When orthorhombic K2SrCuN6O12 (Fmmm) is calculated with r2SCAN+U, the Neel temperature is 2.1 K, the TMF is 5.1 K, the paramagnetic Curie–Weiss temperature is -5.1 K, the magnon bandwidth is 2.6 meV and the spin-wave velocity vsw (maximum) is 2.1 km s⁻¹.
When hexagonal YbK3Si2O7 (P63/mcm) is calculated with r2SCAN meta-GGA, the E_hull is 0.0 meV/atom, the E_coh is 5.46 eV atom⁻¹, the density is 3.86 g/cm3 and the formation enthalpy with spin-orbit coupling is -2.866 eV atom⁻¹.
When tetragonal Cu2PtSc5 (I4/mcm) is calculated with r2SCAN meta-GGA, the interband contribution to ε2 at 0.5 eV is 64, the interband contribution to ε2 at 0.75 eV is 48, the interband contribution to ε2 at 1 eV is 43, the interband contribution to ε2 at 1.25 eV is 26, the interband contribution to ε2 at 1.5 eV is 22 and the interband contribution to ε2 at 2 eV is 14.
We ran r2SCAN+rVV10 shifted to the HSE06 gap on CeS3 (P21/m) and found that its n∞ is 2.79, its optical dielectric constant is 7.77, its refractive index at 589 nm is 3.50, its long-wavelength Δn is 0.256, its refractive-index anisotropy at 589 nm is 0.626 and its threshold energy for direct absorption of 1 per micrometer is 1.76 eV.
We ran r2SCAN+rVV10 on tetragonal Cd2GeSe4 (I-42m) and found that its electron effective mass in the ab plane is 0.17 m_e and its effective electron mass in the c direction is 0.30 m_e.
We ran r2SCAN+U on triclinic V4GaCu3O14 (P1) and found that its average volume per atom is 13.0 Å³ per atom.
When monoclinic Ru5Cr (Cm) is calculated with r2SCAN meta-GGA, the maximum sphere-projected spin moment is 2.25 μB.
We ran r2SCAN meta-GGA on hexagonal Ir3CaGe2 (P6/mmm) and found that its unsigned quadrupole coupling constant (QCC) of Ge is 40.0 MHz and its maximum germanium nuclear quadrupole resonance (NQR) frequency is 6.66 MHz.
We ran r2SCAN meta-GGA on orthorhombic IrCr2B2 (Immm) and found that its magnetic moment is 0.00 μB/atom.
When orthorhombic Sn2Al2La5 (Cmce) is calculated with r2SCAN meta-GGA, the Al-site Vzz is -0.96 ×10²¹ V/m², the quadrupole asymmetry parameter for aluminum is 0.38, the unsigned quadrupole coupling constant (QCC) of Al is 3.39 MHz, the maximum aluminum nuclear quadrupole resonance (NQR) frequency is 0.989 MHz, the Sn-site Vzz is 10.2 ×10²¹ V/m² and the quadrupole asymmetry parameter for tin is 0.18.
When rhombohedral Au2Ca4Ge (R-3m) is calculated with r2SCAN meta-GGA, the absorption cross section per particle volume (C_abs/V) for a small sphere immersed in water, 400 to 700 nm is 33 μm²/μm³ and the absorption cross section per particle volume (C_abs/V) for a small sphere immersed in water, 700 to 1350 nm is 5.9 μm²/μm³.
We ran r2SCAN meta-GGA on tetragonal Al5Ni2Zr (I4/mmm) and found that its bulk modulus B is 131 GPa.
We ran r2SCAN meta-GGA on monoclinic ZrCoKS3 (P21/m) and found that its Co–S nearest-neighbor distance is 2.27 Å, its Zr–S nearest-neighbor distance is 2.53 Å and its K–S nearest-neighbor distance is 3.15 Å.
When cubic Fe15Si (Pm-3m) is calculated with r2SCAN meta-GGA, the E_form is -0.07 eV atom⁻¹.
We ran r2SCAN meta-GGA on rhombohedral Au3NiAs8 (R-3) and found that its ε1 at 633 nm is 4.8 and its imaginary permittivity ε″ at 633 nm is 29.
When Y5Al3 (P63/mcm) is calculated with r2SCAN meta-GGA, the mean net atomic charge of Y from Bader analysis is 1.32 e and the mean net atomic charge of Al from Bader analysis is -2.21 e.
We ran r2SCAN+rVV10 on tetragonal ZrSrBaS4 (I4mm) and found that its in-plane (ab) hole effective mass is 1.4 m_e and its effective hole mass along the crystallographic c axis is 0.53 m_e.
We ran r2SCAN meta-GGA on orthorhombic AgIr4La6 (Cmcm) and found that its n(La 5d) per atom summed over filled states is 2.1, its band center ε_5d − EF of occupied La states is -2.40 eV, its n(La 4f) per atom summed over filled states is 0.2, its band center ε_4f − EF of occupied La states is -2.05 eV, its n(Ir 5d) per atom summed over filled states is 8.1 and its band center ε_5d − EF of occupied Ir states is -2.37 eV.
We ran r2SCAN+rVV10 shifted to the HSE06 gap on monoclinic TlAsS2 (P21/c) and found that its n (λ = 589 nm, E at 42° to a) is 3.03, its refractive index at 589 nm at 27° to the c axis is 3.22 and its refractive index for 589 nm light polarised parallel to the b-axis is 3.31.
We ran r2SCAN+rVV10 on monoclinic GaBa2Se4 (P21/m) and found that its mean net atomic charge of Ba from Bader analysis is 1.46 e, its mean net atomic charge of Ga from Bader analysis is 1.00 e and its mean net atomic charge of Se from Bader analysis is -0.98 e.
When orthorhombic Y2Ge5 (Pmmn) is calculated with r2SCAN meta-GGA, the intraband plasma frequency is 4.89 eV, the root mean square (RMS) electron velocity on the Fermi surface is 7.61 ×10⁵ m/s, the ρ0 × λ is 17.0 ×10⁻¹⁶ Ω m², the smallest principal plasma frequency is 1.59 eV, the largest principal plasma frequency is 6.05 eV and the resistivity scaling figure of merit ρλ for the best axis is 11.3 ×10⁻¹⁶ Ω m².
When orthorhombic ZnMg2Ba (Cmcm) is calculated with r2SCAN meta-GGA, the mean net atomic charge of Ba from Bader analysis is 1.08 e, the mean net atomic charge of Mg from Bader analysis is 0.78 e and the mean net atomic charge of Zn from Bader analysis is -2.63 e.
We ran r2SCAN meta-GGA on orthorhombic RhNi2Mo (Pmm2) and found that its interband contribution to ε2 at 0.5 eV is 84, its interband contribution to ε2 at 0.75 eV is 73, its interband contribution to ε2 at 1 eV is 57, its interband contribution to ε2 at 1.25 eV is 45, its interband contribution to ε2 at 1.5 eV is 47 and its interband contribution to ε2 at 2 eV is 45.
When orthorhombic AlGa3Zn2 (Cmmm) is calculated with r2SCAN meta-GGA, the reflectance at a wavelength of 450 nm is 89 %, the reflectance at a wavelength of 550 nm is 88 %, the reflectance at a wavelength of 633 nm is 87 % and the reflectance at a wavelength of 650 nm is 86 %.
When monoclinic TaY2C2 (C2/c) is calculated with r2SCAN meta-GGA, the average Bader volume per Y atom is 16.2 Å3, the average Bader volume per Ta atom is 21.1 Å3 and the average Bader volume per C atom is 16.6 Å3.
When monoclinic RhSeBr (C2/m) is calculated with r2SCAN+rVV10 shifted to the HSE06 gap, the theoretical excess of the optical onset over the energy gap is 0.25 eV, the threshold energy for direct absorption of 10 per micrometer is 2.36 eV, the α_dir(589 nm) is 4.2 per μm and the ideal solar conversion efficiency of a 0.5 micron thick PV cell without phonon-assisted absorption is 21.0 %.
We ran r2SCAN+rVV10 on triclinic C4H6AuClN2 (P-1) and found that its n(H 1s) per atom summed over filled states is 0.7, its hydrogen 1s band centre (filled states only, valence band top at zero) is -6.83 eV, its n(Cl 3p) per atom summed over filled states is 5.6 and its chlorine 3p band centre (filled states only, valence band top at zero) is -2.57 eV.
We ran r2SCAN meta-GGA on rhombohedral Au2CuPt (R3m) and found that its absorption cross section per particle volume (C_abs/V) for a small sphere immersed in water, 400 to 700 nm is 22 μm²/μm³ and its absorption cross section per particle volume (C_abs/V) for a small sphere immersed in water, 700 to 1350 nm is 3.6 μm²/μm³.
When orthorhombic GaCa3As3 (Pnma) is calculated with r2SCAN meta-GGA, the arsenic 4p band centre (filled states only, valence band top at zero) is -1.98 eV.
When rhombohedral Al8Cu6Mg (R-3) is calculated with r2SCAN meta-GGA, the worst-axis resistivity scaling figure of merit ρ0 × λ is 16.3 ×10⁻¹⁶ Ω m².
When tetragonal Au3PdBa2Ge4 (P-4m2) is calculated with r2SCAN meta-GGA, the interband contribution to ε2 at 0.5 eV is 59, the interband contribution to ε2 at 0.75 eV is 29, the interband contribution to ε2 at 1 eV is 32, the interband contribution to ε2 at 1.25 eV is 23, the interband contribution to ε2 at 1.5 eV is 16 and the interband contribution to ε2 at 2 eV is 13.
When rhombohedral V3Ti2NaO12 (R-3c) is calculated with r2SCAN meta-GGA, the E_hull is 0.0 meV/atom, the E_coh is 6.04 eV atom⁻¹ and the density is 2.93 g/cm3.